With ωB97M-V//ωB97X-D3(BJ), we obtain for the gas-phase dissociative electron attachment e⁻ + MoCp2Cl → MoCp2 + Cl⁻ (remark: not checked against measurements) a thermodynamic energy threshold E<sub>thr</sub> at 0 K of -0.09 eV.
With r2SCAN-D4//ωB97X-D3(BJ), we obtain for the gas-phase dissociative ionization e⁻ + HfF4(NMe3) → HfF4 + NMe3⁺ + 2 e⁻ (remark: not checked against measurements) a thermodynamic energy threshold E<sub>thr</sub> at 0 K of 8.66 eV.
With ωB97M-V//ωB97X-D3(BJ), we obtain for gas-phase Fe(O<sub>2</sub>CH)⁺ production via e⁻ + Fe(O<sub>2</sub>CH)<sub>2</sub> → Fe(O<sub>2</sub>CH)⁺ + O<sub>2</sub>CH + 2e⁻ (remark: not checked against measurements) a thermodynamic energy threshold E<sub>thr</sub> at 0 K of 12.40 eV.
With ωB97M-V//ωB97X-D3(BJ), we obtain for the gas-phase dissociative electron attachment e⁻ + Zr(NMe2)2(OH)2 → Zr(NMe2)(OH)2 + NMe2⁻ (remark: not checked against measurements) a thermodynamic energy threshold E<sub>thr</sub> at 0 K of 3.20 eV.
With PBE0-D3(BJ)//ωB97X-D3(BJ), we obtain for the NiPr<sub>2</sub>⁻ + ZnCl fragmentation channel in DEA to gaseous ZnCl(NiPr<sub>2</sub>) (remark: not checked against measurements) a thermodynamic energy threshold E<sub>thr</sub> at 0 K of 2.24 eV.
With PBE0-D3(BJ)//ωB97X-D3(BJ), we obtain for the formation of the H<sub>2</sub>O⁺/Co(CO)(NO)⁻ ion pair in electron collisions with free Co(CO)(NO)(OH<sub>2</sub>) molecules (remark: not checked against measurements) a thermodynamic energy threshold E<sub>thr</sub> at 0 K of 11.61 eV.
With r2SCAN-D4//ωB97X-D3(BJ), we obtain for the gas-phase dissociative electron attachment e⁻ + SnMeF3 → SnF3 + CH3⁻ (remark: not checked against measurements) a thermodynamic energy threshold E<sub>thr</sub> at 0 K of 2.88 eV.
Calculations on the gas-phase ion-pair formation e⁻ + SnF4(NHMe2) → SnF4⁻ + HNMe2⁺ + e⁻ with B2GP-PLYP-D3(BJ)//ωB97X-D3(BJ) (remark: not checked against measurements) yield a thermodynamic energy threshold E<sub>thr</sub> at 0 K of 7.20 eV.
Calculations on the gas-phase ion-pair formation e⁻ + SiMe3(NHSiMe3) → SiMe2(NHSiMe3)⁺ + CH3⁻ + e⁻ with B2GP-PLYP-D3(BJ)//ωB97X-D3(BJ) (remark: not checked against measurements) yield a thermodynamic energy threshold E<sub>thr</sub> at 0 K of 9.26 eV.
With r2SCAN-D4//ωB97X-D3(BJ), we obtain for the gas-phase electron-impact dissociative ionization InCl<sub>2</sub> + e⁻ → Cl⁺ + InCl + 2e⁻ (remark: not checked against measurements) a thermodynamic energy threshold E<sub>thr</sub> at 0 K of 15.07 eV.
Calculations on the gas-phase DEA reaction SnF<sub>4</sub>(PH<sub>3</sub>) + e⁻ → SnF<sub>3</sub>(PH<sub>3</sub>) + F⁻ with PBE0-D3(BJ)//ωB97X-D3(BJ) (remark: not checked against measurements) yield a thermodynamic energy threshold E<sub>thr</sub> at 0 K of 1.31 eV.
With PBE0-D3(BJ)//ωB97X-D3(BJ), we obtain for the S⁻ + La channel in DEA to gaseous LaS (remark: not checked against measurements; includes a large, rough spin-orbit shift; an atom's spin-orbit lowering may be too small) a thermodynamic energy threshold E<sub>thr</sub> at 0 K of 3.70 eV.
With PBE0-D3(BJ)//ωB97X-D3(BJ), we obtain for the gas-phase dissociative ionization e⁻ + SnH3(NEt2) → SnH3⁺ + NEt2 + 2 e⁻ (remark: not checked against measurements) a thermodynamic energy threshold E<sub>thr</sub> at 0 K of 10.00 eV.
Calculations on the gas-phase dissociative ionization e⁻ + FeI2(CO) → FeI2 + CO⁺ + 2 e⁻ with PBE0-D3(BJ)//ωB97X-D3(BJ) (remark: not checked against measurements) yield a thermodynamic energy threshold E<sub>thr</sub> at 0 K of 14.63 eV.
With CCSD(T)//ωB97X-D3(BJ), we obtain for dissociative ionization of gas-phase TaHCl<sub>4</sub> by electron impact to give TaHCl<sub>3</sub>⁺ + Cl + 2e⁻ (remark: not checked against measurements) a thermodynamic energy threshold E<sub>thr</sub> at 0 K of 11.29 eV.
Calculations on the gas-phase dissociative electron attachment e⁻ + SiMe3(NHMe) → SiMe3 + NHMe⁻ with PBE0-D3(BJ)//ωB97X-D3(BJ) (remark: not checked against measurements) yield a thermodynamic energy threshold E<sub>thr</sub> at 0 K of 3.85 eV.
Calculations on the gas-phase dissociative ionization e⁻ + AlMeI2 → AlI2⁺ + CH3 + 2 e⁻ with PBE0-D3(BJ)//ωB97X-D3(BJ) (remark: not checked against measurements) yield a thermodynamic energy threshold E<sub>thr</sub> at 0 K of 10.54 eV.
With r2SCAN-D4//ωB97X-D3(BJ), we obtain for dissociative ionization of gaseous CF<sub>3</sub>CH<sub>2</sub>CH<sub>3</sub> by electron impact to give CF<sub>3</sub> + C<sub>2</sub>H<sub>5</sub>⁺ + 2 e⁻ (parent molecule: 1,1,1-trifluoropropane) a thermodynamic energy threshold E<sub>thr</sub> at 0 K of 12.22 eV.
Calculations on the gas-phase dissociative electron attachment e⁻ + Sb(SH) → Sb⁻ + SH with B2GP-PLYP-D3(BJ)//ωB97X-D3(BJ) (remark: not checked against measurements) yield a thermodynamic energy threshold E<sub>thr</sub> at 0 K of 1.37 eV.
With ωB97M-V//ωB97X-D3(BJ), we obtain for the gas-phase dissociative electron attachment e⁻ + Zr(MeCp)2Me(OMe) → Zr(MeCp)2Me⁻ + OCH3 (remark: not checked against measurements; a ground state's spin is unsure) a thermodynamic energy threshold E<sub>thr</sub> at 0 K of 4.14 eV.
Calculations on the gas-phase dissociative ionization e⁻ + Cu(OEt) → Cu + OEt⁺ (rearranged) + 2 e⁻ with PBE0-D3(BJ)//ωB97X-D3(BJ) (remark: not checked against measurements) yield a thermodynamic energy threshold E<sub>thr</sub> at 0 K of 8.66 eV.
Calculations on the gas-phase dissociative ionization e⁻ + ZrF4(NCMe) → ZrF3(NCMe)⁺ + F + 2 e⁻ (NCMe: acetonitrile) with ωB97M-V//ωB97X-D3(BJ) (remark: not checked against measurements) yield a thermodynamic energy threshold E<sub>thr</sub> at 0 K of 12.27 eV.
With B2GP-PLYP-D3(BJ)//ωB97X-D3(BJ), we obtain for the gas-phase dissociative electron attachment e⁻ + Mo(iPrCp)2H → Mo(iPrCp)H⁻ + iPrCp (remark: not checked against measurements; a ground state's spin is unsure) a thermodynamic energy threshold E<sub>thr</sub> at 0 K of 4.61 eV.
Calculations on the gas-phase dissociative ionization e⁻ + Ru(EtCp)Me(CO)2 → Ru(EtCp)Me(CO)⁺ + CO + 2 e⁻ with r2SCAN-D4//ωB97X-D3(BJ) (remark: not checked against measurements) yield a thermodynamic energy threshold E<sub>thr</sub> at 0 K of 9.36 eV.